Computed values

| Formula | Space group | Theory | Result |
|---|---|---|---|
| Na2CuScF7 | Pnma, no. 62 | r²SCAN | rms vibrational amplitude of Sc in the a direction at 298 K 0.080 angstrom; Sc rms displacement from equilibrium along b, ⟨u_b²⟩^(1/2), at 298 K 0.085 angstrom; rms displacement of Sc along c at 298 K 0.088 angstrom; rms vibrational amplitude of F in the a direction at 298 K 0.116 angstrom; F rms displacement from equilibrium along b, ⟨u_b²⟩^(1/2), at 298 K 0.118 angstrom; rms displacement of F along c at 298 K 0.129 angstrom |
| Ba3Fe2WO9 | P-3m1 | r2SCAN+U | rms displacement of Ba along c at 298 K 0.074 angstrom; √⟨u_⊥c²⟩ of Ba at 298 K 0.074 angstrom; rms displacement of Fe along c at 298 K 0.068 angstrom; √⟨u_⊥c²⟩ of Fe at 298 K 0.071 angstrom; rms displacement of W along c at 298 K 0.053 angstrom; √⟨u_⊥c²⟩ of W at 298 K 0.055 angstrom |
| SrMn2(P2O7)2 | P-1, no. 2 | r2SCAN+U | rms vibrational amplitude of Sr in the a direction at 298 K 0.121 angstrom; Sr rms displacement from equilibrium along b, ⟨u_b²⟩^(1/2), at 298 K 0.094 angstrom; rms displacement of Sr along c at 298 K 0.110 angstrom; rms vibrational amplitude of Mn in the a direction at 298 K 0.070 angstrom; Mn rms displacement from equilibrium along b, ⟨u_b²⟩^(1/2), at 298 K 0.074 angstrom; rms displacement of Mn along c at 298 K 0.075 angstrom |
| Cs2KBP2 | C2/m, no. 12 | r2SCAN+rVV10 | rms vibrational amplitude of B in the a direction at 298 K 0.174 angstrom; B rms displacement from equilibrium along b, ⟨u_b²⟩^(1/2), at 298 K 0.137 angstrom; rms displacement of B along c at 298 K 0.145 angstrom; rms vibrational amplitude of P in the a direction at 298 K 0.190 angstrom; P rms displacement from equilibrium along b, ⟨u_b²⟩^(1/2), at 298 K 0.177 angstrom; rms displacement of P along c at 298 K 0.172 angstrom |
| La2SiO5 | C2/c, no. 15 | r²SCAN | rms vibrational amplitude of La in the a direction at 298 K 0.092 angstrom; La rms displacement from equilibrium along b, ⟨u_b²⟩^(1/2), at 298 K 0.085 angstrom; rms displacement of La along c at 298 K 0.082 angstrom; rms vibrational amplitude of Si in the a direction at 298 K 0.080 angstrom; Si rms displacement from equilibrium along b, ⟨u_b²⟩^(1/2), at 298 K 0.082 angstrom; rms displacement of Si along c at 298 K 0.082 angstrom |
| CuGa3P2Se2 | P-4m2, no. 115 | r²SCAN | rms displacement of Se along c at 298 K 0.087 angstrom; √⟨u_⊥c²⟩ of Se at 298 K 0.092 angstrom |
| Sr3ScCrO6 | R-3c, no. 167 | r2SCAN+U | rms displacement of Sr along c at 298 K 0.073 angstrom; √⟨u_⊥c²⟩ of Sr at 298 K 0.071 angstrom; rms displacement of Sc along c at 298 K 0.058 angstrom; √⟨u_⊥c²⟩ of Sc at 298 K 0.064 angstrom; rms displacement of Cr along c at 298 K 0.054 angstrom; √⟨u_⊥c²⟩ of Cr at 298 K 0.059 angstrom |
| YRuSi | Pnma, no. 62 | r²SCAN | rms vibrational amplitude of Y in the a direction at 298 K 0.076 angstrom; Y rms displacement from equilibrium along b, ⟨u_b²⟩^(1/2), at 298 K 0.074 angstrom; rms displacement of Y along c at 298 K 0.074 angstrom; rms vibrational amplitude of Ru in the a direction at 298 K 0.067 angstrom; Ru rms displacement from equilibrium along b, ⟨u_b²⟩^(1/2), at 298 K 0.067 angstrom; rms displacement of Ru along c at 298 K 0.074 angstrom |
| Hf3Te2 | I4/mmm | r2SCAN+rVV10 | rms displacement of Hf along c at 298 K 0.078 angstrom; √⟨u_⊥c²⟩ of Hf at 298 K 0.074 angstrom; rms displacement of Te along c at 298 K 0.081 angstrom; √⟨u_⊥c²⟩ of Te at 298 K 0.078 angstrom |
| trigonal Te | P3_121, no. 152 | r2SCAN+rVV10 | rms displacement of Te along c at 298 K 0.112 angstrom; √⟨u_⊥c²⟩ of Te at 298 K 0.128 angstrom |
| Cs3MnI5 | I4/mcm, no. 140 | r2SCAN+U+rVV10 | rms displacement of Cs along c at 298 K 0.204 angstrom; √⟨u_⊥c²⟩ of Cs at 298 K 0.184 angstrom; rms displacement of Mn along c at 298 K 0.150 angstrom; √⟨u_⊥c²⟩ of Mn at 298 K 0.183 angstrom; rms displacement of I along c at 298 K 0.194 angstrom; √⟨u_⊥c²⟩ of I at 298 K 0.199 angstrom |
| CaMgIn4S8 | R3m | r²SCAN | rms displacement of S along c at 298 K 0.116 angstrom; √⟨u_⊥c²⟩ of S at 298 K 0.115 angstrom |
| Sr3Ga3N5 | P-1, no. 2 | r²SCAN | rms vibrational amplitude of N in the a direction at 298 K 0.083 angstrom; N rms displacement from equilibrium along b, ⟨u_b²⟩^(1/2), at 298 K 0.089 angstrom; rms displacement of N along c at 298 K 0.085 angstrom |
| KNaSi2O5 | P2_1/c, no. 14 | r²SCAN | rms vibrational amplitude of K in the a direction at 298 K 0.142 angstrom; K rms displacement from equilibrium along b, ⟨u_b²⟩^(1/2), at 298 K 0.132 angstrom; rms displacement of K along c at 298 K 0.132 angstrom; rms vibrational amplitude of Na in the a direction at 298 K 0.115 angstrom; Na rms displacement from equilibrium along b, ⟨u_b²⟩^(1/2), at 298 K 0.104 angstrom; rms displacement of Na along c at 298 K 0.116 angstrom |
| YSi3 | I4/mmm | r²SCAN | rms displacement of Y along c at 298 K 0.074 angstrom; √⟨u_⊥c²⟩ of Y at 298 K 0.086 angstrom; rms displacement of Si along c at 298 K 0.084 angstrom; √⟨u_⊥c²⟩ of Si at 298 K 0.088 angstrom |
| Ba2AsP | Cm | r2SCAN+rVV10 | rms vibrational amplitude of Ba in the a direction at 298 K 0.110 angstrom; Ba rms displacement from equilibrium along b, ⟨u_b²⟩^(1/2), at 298 K 0.115 angstrom; rms displacement of Ba along c at 298 K 0.113 angstrom; rms vibrational amplitude of As in the a direction at 298 K 0.104 angstrom; As rms displacement from equilibrium along b, ⟨u_b²⟩^(1/2), at 298 K 0.113 angstrom; rms displacement of As along c at 298 K 0.119 angstrom |
| Zr2O(AsO4)2 | C2/m, no. 12 | r²SCAN | rms vibrational amplitude of Zr in the a direction at 298 K 0.068 angstrom; Zr rms displacement from equilibrium along b, ⟨u_b²⟩^(1/2), at 298 K 0.070 angstrom; rms displacement of Zr along c at 298 K 0.065 angstrom; rms vibrational amplitude of As in the a direction at 298 K 0.073 angstrom; As rms displacement from equilibrium along b, ⟨u_b²⟩^(1/2), at 298 K 0.068 angstrom; rms displacement of As along c at 298 K 0.076 angstrom |
| alpha-ZnP2O6 | C2/c | r²SCAN | rms vibrational amplitude of O in the a direction at 298 K 0.088 angstrom; O rms displacement from equilibrium along b, ⟨u_b²⟩^(1/2), at 298 K 0.102 angstrom; rms displacement of O along c at 298 K 0.090 angstrom |
| K3NaTh2O6 | C2/c, no. 15 | r²SCAN | rms vibrational amplitude of Th in the a direction at 298 K 0.071 angstrom; Th rms displacement from equilibrium along b, ⟨u_b²⟩^(1/2), at 298 K 0.072 angstrom; rms displacement of Th along c at 298 K 0.085 angstrom; rms vibrational amplitude of O in the a direction at 298 K 0.102 angstrom; O rms displacement from equilibrium along b, ⟨u_b²⟩^(1/2), at 298 K 0.102 angstrom; rms displacement of O along c at 298 K 0.100 angstrom |
| Cu3TaTe2S2 | Cmm2, no. 35 | r²SCAN | rms vibrational amplitude of Te in the a direction at 298 K 0.088 angstrom; Te rms displacement from equilibrium along b, ⟨u_b²⟩^(1/2), at 298 K 0.108 angstrom; rms displacement of Te along c at 298 K 0.103 angstrom; rms vibrational amplitude of S in the a direction at 298 K 0.104 angstrom; S rms displacement from equilibrium along b, ⟨u_b²⟩^(1/2), at 298 K 0.095 angstrom; rms displacement of S along c at 298 K 0.101 angstrom |
| Na2Zn(SeO4)2·2H2O | P-1, no. 2 | r²SCAN | rms vibrational amplitude of Na in the a direction at 298 K 0.129 angstrom; Na rms displacement from equilibrium along b, ⟨u_b²⟩^(1/2), at 298 K 0.135 angstrom; rms displacement of Na along c at 298 K 0.163 angstrom; rms vibrational amplitude of Zn in the a direction at 298 K 0.107 angstrom; Zn rms displacement from equilibrium along b, ⟨u_b²⟩^(1/2), at 298 K 0.109 angstrom; rms displacement of Zn along c at 298 K 0.099 angstrom |
| SrHfO3 | R-3, no. 148 | r²SCAN | rms displacement of Sr along c at 298 K 0.083 angstrom; √⟨u_⊥c²⟩ of Sr at 298 K 0.090 angstrom; rms displacement of Hf along c at 298 K 0.071 angstrom; √⟨u_⊥c²⟩ of Hf at 298 K 0.062 angstrom; rms displacement of O along c at 298 K 0.087 angstrom; √⟨u_⊥c²⟩ of O at 298 K 0.089 angstrom |
| AuRhS2 | C2/c, no. 15 | r²SCAN | rms vibrational amplitude of Au in the a direction at 298 K 0.076 angstrom; Au rms displacement from equilibrium along b, ⟨u_b²⟩^(1/2), at 298 K 0.125 angstrom; rms displacement of Au along c at 298 K 0.115 angstrom; rms vibrational amplitude of Rh in the a direction at 298 K 0.063 angstrom; Rh rms displacement from equilibrium along b, ⟨u_b²⟩^(1/2), at 298 K 0.062 angstrom; rms displacement of Rh along c at 298 K 0.065 angstrom |
| Ba6ZnRu2O12 | C2/m, no. 12 | r²SCAN | rms vibrational amplitude of Ru in the a direction at 298 K 0.060 angstrom; Ru rms displacement from equilibrium along b, ⟨u_b²⟩^(1/2), at 298 K 0.060 angstrom; rms displacement of Ru along c at 298 K 0.062 angstrom; rms vibrational amplitude of O in the a direction at 298 K 0.093 angstrom; O rms displacement from equilibrium along b, ⟨u_b²⟩^(1/2), at 298 K 0.093 angstrom; rms displacement of O along c at 298 K 0.088 angstrom |
| LiSr2Be(B2O5)(BO3) | P2_1/c, no. 14 | r²SCAN | rms vibrational amplitude of Be in the a direction at 298 K 0.089 angstrom; Be rms displacement from equilibrium along b, ⟨u_b²⟩^(1/2), at 298 K 0.085 angstrom; rms displacement of Be along c at 298 K 0.090 angstrom; rms vibrational amplitude of B in the a direction at 298 K 0.086 angstrom; B rms displacement from equilibrium along b, ⟨u_b²⟩^(1/2), at 298 K 0.084 angstrom; rms displacement of B along c at 298 K 0.083 angstrom |
| MnPtGeO6 | P-31c | r2SCAN+U | rms displacement of Mn along c at 298 K 0.051 angstrom; √⟨u_⊥c²⟩ of Mn at 298 K 0.050 angstrom; rms displacement of Pt along c at 298 K 0.049 angstrom; √⟨u_⊥c²⟩ of Pt at 298 K 0.042 angstrom; rms displacement of Ge along c at 298 K 0.059 angstrom; √⟨u_⊥c²⟩ of Ge at 298 K 0.049 angstrom |
| Cs3AuSi4 | Pmmn, no. 59 | r²SCAN | rms vibrational amplitude of Cs in the a direction at 298 K 0.183 angstrom; Cs rms displacement from equilibrium along b, ⟨u_b²⟩^(1/2), at 298 K 0.207 angstrom; rms displacement of Cs along c at 298 K 0.173 angstrom; rms vibrational amplitude of Au in the a direction at 298 K 0.144 angstrom; Au rms displacement from equilibrium along b, ⟨u_b²⟩^(1/2), at 298 K 0.144 angstrom; rms displacement of Au along c at 298 K 0.099 angstrom |
| CaFeF4 | C2/c, no. 15 | r2SCAN+U | rms vibrational amplitude of Ca in the a direction at 298 K 0.089 angstrom; Ca rms displacement from equilibrium along b, ⟨u_b²⟩^(1/2), at 298 K 0.085 angstrom; rms displacement of Ca along c at 298 K 0.090 angstrom; rms vibrational amplitude of Fe in the a direction at 298 K 0.086 angstrom; Fe rms displacement from equilibrium along b, ⟨u_b²⟩^(1/2), at 298 K 0.094 angstrom; rms displacement of Fe along c at 298 K 0.077 angstrom |
| Ba2SrIn2O6 | I4/mmm | r²SCAN | rms displacement of Ba along c at 298 K 0.082 angstrom; √⟨u_⊥c²⟩ of Ba at 298 K 0.095 angstrom; rms displacement of Sr along c at 298 K 0.080 angstrom; √⟨u_⊥c²⟩ of Sr at 298 K 0.078 angstrom; rms displacement of In along c at 298 K 0.074 angstrom; √⟨u_⊥c²⟩ of In at 298 K 0.067 angstrom |
| Ba3InRuIrO9 | P6_3mc, no. 186 | r²SCAN | rms displacement of Ir along c at 298 K 0.056 angstrom; √⟨u_⊥c²⟩ of Ir at 298 K 0.058 angstrom; rms displacement of O along c at 298 K 0.100 angstrom; √⟨u_⊥c²⟩ of O at 298 K 0.103 angstrom |
| Al2CS | I-42d, no. 122 | r²SCAN | rms displacement of Al along c at 298 K 0.073 angstrom; √⟨u_⊥c²⟩ of Al at 298 K 0.071 angstrom; rms displacement of C along c at 298 K 0.068 angstrom; √⟨u_⊥c²⟩ of C at 298 K 0.071 angstrom; rms displacement of S along c at 298 K 0.074 angstrom; √⟨u_⊥c²⟩ of S at 298 K 0.068 angstrom |
| MgSn2O3 | Pnma, no. 62 | r²SCAN | rms vibrational amplitude of O in the a direction at 298 K 0.098 angstrom; O rms displacement from equilibrium along b, ⟨u_b²⟩^(1/2), at 298 K 0.087 angstrom; rms displacement of O along c at 298 K 0.095 angstrom |